First-principles data

Within r2SCAN meta-GGA, Sn2CdMgO6 (R3, #146) is found to have an electron band mass of 0.25 m₀.

TiGe3O8 (P2/m) was studied in HSE06 hybrid DFT, where its calculated minimum direct band gap equals 3.108 eV.